DFT results

With r²SCAN+rVV10, we obtain for polar orthorhombic (Pca21) HfO2 with Lu on 6.25% of the cation sites and Ta on 6.25% of the cation sites (cell and ions relaxed to zero stress, single Hf28Lu2Ta2O64 SQS cell) a theoretical density of 10.534 g/cm³ and an effective polar optical phonon frequency of 308 cm-1.

With PBE0-D3(BJ)//ωB97X-D3(BJ), we obtain for the gas-phase dissociative ionization e⁻ + Si(NMe2)(OEt) → Si(NMe2)⁺ + OEt + 2 e⁻ (remark: not checked against measurements; a structure keeps a stray imaginary mode) a thermodynamic energy threshold E_thr at 0 K of 10.84 eV.

With r²SCAN-D4/SMD//B3LYP-D4, we obtain for the conversion of H2O2 and SiH3(GeH3) to H2O and GeH2(OH)(SiH3) in an aqueous medium (undissociated species, c = 1 mol/L, pure H2O as implicit solvent only) (remark: checked against only a few measurements) a free energy of reaction ΔG_r (T = 25 °C) of -346.3 kJ/mol.

Calculations on interstitial O at the Σ9 (221)[1-10] symmetric tilt grain boundary in CsCl-type NiAl (4.06 solute atoms per nm²) with r²SCAN + Landauer transport (remark: this method missed its lab check on pure metals' clean boundaries; a lower structure may exist; may not be converged) yield an additional specific resistance due to the solute of 0.010 fΩ m², an AR of 1.13 fΩ m², an average reflection probability R of 54.4 % and a G/A (Landauer) of 0.4827 ×10¹⁵ S/m².

Calculations on H on O's site in alpha-Ga2O3 (R-3c) (charge +1, no free-carrier scattering, 1e20 defects/cm³, averaged over directions) with HSE06 (partly with r²SCAN force constants) + T-matrix and Boltzmann transport (remark: the same calculation in r2SCAN missed its lab check on dopants that give free carriers; the defect's scattering is probably a little low) yield a lattice thermal conductivity κ_L at 200 K of 22.2 W/(m·K), a lattice thermal conductivity κ_L at 400 K of 10.1 W/(m·K) and a lattice thermal conductivity κ_L at 600 K of 6.70 W/(m·K).

With rev-vdW-DF2//r²SCAN+rVV10, we obtain for the removal of one surface atom as Cu(g) on clean Cu(100) surface after uptake of 3.9 I atoms/nm² (in-plane supercell area: 1.01 nm2) (remark: not checked against measurements; an upper bound) a ΔE_removal at the most favorable site found, with any ligands drawn from the surface of 4.02 eV.

With LAK on r²SCAN geometries, we obtain for an In atom (bonded to 5 O; to 6 O without the defect; 3.11 Å from the defect) at an O vacancy holding one H (charge +1; as H on metal; the missing O was bonded to 2 In and 2 Zn; nearest metals Zn at 1.8 Å, In at 2.2 Å, Zn at 2.6 Å, In at 3.1 Å and Ga at 3.1 Å) in amorphous indium gallium zinc oxide with an atomic ratio of In:Ga:Zn = 3:1:1 (remark: such values missed their lab check, which had only other elements; a learned potential made the glass) a ¹¹⁵In quadrupolar coupling constant C_Q of 254 MHz.

Calculations on a Ga atom (bonded to 4 O; to 5 O without the defect; 3.43 Å from the defect) at an O vacancy holding one H (charge -1; as H on metal; the missing O was bonded to 1 Ga and 3 Zn; nearest metals Ga at 1.7 Å, Zn at 2.0 Å, Zn at 2.5 Å, Zn at 2.6 Å and Zn at 3.3 Å) in amorphous In-Ga-Zn oxide (In:Ga:Zn = 1:1:4) with LAK on r²SCAN geometries (remark: such values missed their lab check; a learned potential made the glass; it may ionize in a larger cell; metals trap two of the electrons, and in HSE06 such forms are almost never as stable as charge +1; includes a lasting rearrangement of the glass) yield a ⁷¹Ga QCC (C_Q) of -21.3 MHz.

Calculations on InPd2Hf2 (P4/mbm, No. 127) with DFT (r2SCAN) yield a lattice parameter a of 7.497 Å and a length of lattice vector c of 3.369 Å.

With r²SCAN+rVV10, we obtain for Zr:HfO2 in the non-polar Pbcn phase, 75% Zr on cation sites (cell and ions relaxed to zero stress, single Zr24Hf8O64 SQS cell) a V/N_cation of 36.76 Å³.

Calculations on boron incorporated on the carbon sublattice in 3C-silicon carbide (μ_i = μ_i(pure element) for every species) with r²SCAN with HSE06 band edges (remark: not checked against measurements) yield an energy of defect formation with the Fermi level at the gap centre of 2.40 eV and a favored charge state for the Fermi level at the gap center of -1 e.

Calculations on an In atom (bonded to 5 O; 3.75 Å from the defect) at interstitial H (charge -1; as a hydroxyl; nearest metals In at 2.6 Å, In at 2.7 Å, In at 2.9 Å, In at 2.9 Å and Ga at 3.2 Å) in amorphous indium gallium zinc oxide with an atomic ratio of In:Ga:Zn = 3:2:1 with HSE06 on r²SCAN geometries (remark: such values missed their lab check, which had only other elements; a learned potential made the glass; it may ionize in a larger cell; metals trap two of the electrons, and in HSE06 such forms are almost never as stable as charge +1) yield a ¹¹⁵In quadrupolar coupling constant C_Q of -363 MHz.

With PBEsol on rescaled r²SCAN geometries, we obtain for an unsupported 1.24-nm-thick nanosheet with (110) faces, made of cobalt monosilicide (CoSi) (P2_13, No. 198) (24 layers of atoms, both sides ending in Si and cut 0.58 Å out from the next Co/Si plane, temperature 300 K, conduction along [1-10]) (remark: not checked against measurements; functionals differ widely on its moments) a ballistic conductance per unit width of 4.32 G₀/nm, a Sharvin conductance per unit cross section G_Sh/A of 0.270 ×10¹⁵ S/m², a ballistic conductance per unit area normalised by its bulk value of 3.55, a σ/σ_bulk in the constant relaxation time approximation with τ = τ_bulk of 2.81 and a percentage of ballistic conductance carried by majority-spin electrons of 61 %.

With r²SCAN+rVV10, we obtain for the reaction Si2H6(g) → Si2H5* + H* (dissociative adsorption) at two neighbouring rebonded atoms at a step's foot (bare Si and bare Si) on clean, stepped (001) surface of silicon (2×1, SB steps, rebonded edge) (4.73 nm² simulation cell) (remark: not checked against measurements; other bonds change too; the steps were kept buckled, though a level form with spins is lower in some methods) an adsorption energy before reaction, E(adsorbed) − E(separated) of -0.71 eV.

Calculations on anion dissociation (MgBr2⁻ → MgBr + Br⁻, gas phase) with ωB97M-V//ωB97X-D3(BJ) (remark: not checked against measurements) yield a ΔE_diss(0 K) of 1.93 eV.

With optB88-vdW//rev-vdW-DF2, we obtain for dissociation of adsorbed CO into C and O adatoms on the Si-terminated TaSi2(10-12) surface (remark: the same calculation in rev-vdW-DF2 missed its lab check) an activation barrier relative to the adsorbed reactant of 1.01 eV and an E_TS − E(gas-phase reactant) of -0.37 eV.

Calculations on gaseous MoHF2⁺ (triplet, cation of: difluorohydridomolybdenum) with PBE0-D3(BJ)//ωB97X-D3(BJ) (remark: the singlet is spin-contaminated, so the true gap may differ much) yield an electronic energy difference (singlet minus triplet) of 0.28 eV.

With ωB97M-V/C-PCM//B3LYP-D4, we obtain for the neutral aqueous hydrolysis of Si(SiH3)(OH)2-H (a molecular model of silicon) at the Si–H bond (neat H₂O, associative path, 3 added explicit H₂O) (remark: this method missed its lab check; in ωB97M-V/SMD it lies below a neighboring minimum, so is no barrier from that side) a Gibbs free energy of the first transition state (Si-O bond formation and 2 H transfers) relative to the separated reactants at 25 °C of 93.6 kJ/mol.

With LAK on r²SCAN geometries, we obtain for an O atom (bonded to 1 In and 2 Ga at 1.85 to 2.14 Å) in amorphous indium gallium zinc oxide with an atomic ratio of In:Ga:Zn = 1:4:1 (pristine, quenched model 1) (remark: such values missed their lab check; a learned potential made the glass) an electric quadrupole coupling constant C_Q of the O-17 nucleus of 5.54 MHz.

With harmonic transition-state theory on rev-vdW-DF2, we obtain for the reaction CHC* → CH* + C* on Ir(211) (remark: this method missed its lab check on barriers) a base-10 logarithm of the forward reaction rate constant in s⁻¹ at 200 °C of -0.8, a base-10 logarithm of the forward reaction rate constant in s⁻¹ at 300 °C of 1.7, a base-10 logarithm of the forward reaction rate constant in s⁻¹ at 400 °C of 3.4 and a log10 of the reverse reaction rate per site in s⁻¹ at unit coverages and 300 °C of 3.5.

Calculations on Ca and Si co-doped wurtzite Al0.75Sc0.25N (4.17% and 4.17% of cation sites, respectively) (cell and ions relaxed to zero stress, single Al32Sc12Si2Ca2N48 SQS cell) with hybrid DFT (HSE06) (remark: not checked against measurements) yield a lattice parameter a of 3.241 Å and a unit-cell dimension along the c axis of 5.018 Å.

Calculations on the recoil ejection of MoO6S from the surface of monolayer of MoS2, then modified (added O: 5.7 per nm²) (outward momentum normal to the surface imparted to the entire MoO6S moiety, attached via 1 Mo–O bond with its Mo lying 2.66 Å beneath the topmost atom, 1.40 nm² simulation cell, 0 K) with PBEsol on r²SCAN geometries (remark: not checked against measurements) yield a single-point removal energy of neutral MoO6S with no geometry optimization of 2.83 eV.

With optB88-vdW//r²SCAN+rVV10, we obtain for the reaction N-H* + Ru(C6H6)(chd) → N-Ru(C6H6)(chd·H)* (Ru(C6H6)(chd) = (benzene)(1,3-cyclohexadiene)ruthenium) on AlN(0001) with 3/4 ML NH2 and 1/4 ML NH3 on the top-layer Al atoms (1.00 nm² periodic slab model) (remark: r2SCAN+rVV10 missed its lab check on barriers; a lower path may exist; the polar slab has an unscreened field) a reaction barrier from the adsorbed state of 2.32 eV and a transition-state energy relative to the separated reactants of 1.57 eV.

With HSE06 (relaxed in HSE06), we obtain for (O2)_i in low-density a-InGaZnO4 (ρ = 4.75 g cm⁻³) (void-adjacent site where it sits as triplet O2 in charge state 0, neither O bonded to a metal) (remark: a learned potential made the glass; not checked against measurements, and a related check on crystals missed; one site in one model) a transition level ε(−2/−1) measured down from the CBM of -0.15 eV.

Calculations on S migration by the vacancy mechanism in monoclinic HfO2 (P21/c) (path: the lowest for long-range travel within one plane, on O's site, paired with a vacancy of O, charge +2) with hybrid DFT (HSE06) (remark: a rival form or path lies close; not checked against measurements) yield an activation volume for migration (positive when the barrier increases with pressure) of 4.6 Å³, a ∂E_m/∂ε_biax in the (001) plane, tensile strain positive of -17 meV/% and a strain coefficient of the migration energy under uniaxial tension along [100] of 29 meV/%.

With DFT (r2SCAN), we obtain for S substituting for Ni at the coincidence interface of NiAl(110) with Ta-terminated WC-type TaN(0001) (area per solute 1.51 nm², supercell with 13:20 surface cells, rotation angle 16.1°, in-plane strains in TaN of 1.5% and -0.6%) (remark: this method missed its lab check; an idealized interface, with no sites tried inside the TaN; the host has moments that may be an artifact; the conductor would break within itself first) a free-surface minus interface segregation energy per solute atom (Rice-Wang, negative = embrittling), with the solute on the NiAl fracture surface of -1.40 eV and a segregation-induced change in W_sep per unit area (solute staying on the NiAl fracture surface) of -0.15 J/m².

With DD-RSH-CAM, we obtain for chromium incorporated on the magnesium sublattice in magnesia (MgO) (Fm-3m, No. 225) (remark: this method missed its lab check) a highest thermodynamically stable charge state of 2 e and a q_min (lowest stable charge state) of -1 e.

With transition-state theory on optB88-vdW//r²SCAN+rVV10, we obtain for the reaction [C2H5O]* + Mo(PhEt)2 → [C2H5O]Mo(PhEt)* + PhEt (Mo(PhEt)2 = bis(ethylbenzene)molybdenum) at a full inhibitor layer of ethanol (bound by EtOH → C2H5O* + ½ H2; 6.7 per nm²), less one molecule per cell, on clean TiN(100) (1.78 nm² supercell, gas pressure 10 Pa) (remark: not checked against measurements; an unconfirmed saddle; with estimated vibrations) an Arrhenius activation energy for reaction from the adsorbed state (250 °C) of 2.42 eV, a decadic logarithm of the rate coefficient in s⁻¹ for reaction out of the adsorbed state at 250 °C of -10.5, a log10 of the backward rate constant (s⁻¹) at 250 °C of 7.0 and a base-10 logarithm of the reactive sticking coefficient, 250 °C of -19.6.

Calculations on an O atom (bonded to 3 In and 1 Zn; to 3 In without the defect; 3.58 Å from the defect) at an O vacancy (charge +2; the missing O was bonded to 3 In; nearest metals In at 2.2 Å, In at 2.2 Å, In at 2.8 Å, In at 3.3 Å and In at 3.6 Å) in amorphous In-Zn oxide (In:Zn = 2:1) with LAK on r²SCAN geometries (remark: such values missed their lab check; a learned potential made the glass; includes a lasting rearrangement of the glass) yield an electric quadrupole coupling constant C_Q of the O-17 nucleus of -2.42 MHz.

With RPBE//rev-vdW-DF2, we obtain for TiCl4(a) → TiCl3(a) + Cl(a) on Si-terminated C54-TiSi2(111) with 8.8 atoms/nm² of predeposited Si (periodic surface cell of 1.36 square nanometres) an E_TS − E(gas-phase reactant) of 0.95 eV and a TS energy shift, covered minus clean surface, gas-referenced of 0.32 eV.

Calculations on the gas-phase dissociative electron attachment e⁻ + InMe(OEt) → In(OEt)⁻ + CH3 with CCSD(T)//ωB97X-D3(BJ) (remark: not checked against measurements) yield a thermodynamic energy threshold E_thr at 0 K of 0.41 eV.

Calculations on iron in an interstitial position in zinc-blende GeSi with DFT (r2SCAN) (remark: a lower state may be missing) yield a number of unpaired electrons in the +1 charge state of 3, a number of unpaired electrons in the 0 charge state of 2, a μ_Fe in the PAW sphere at defect charge state q = +1 of 2.56 μ_B and a μ_Fe in the PAW sphere at defect charge state q = 0 of 2.06 μ_B.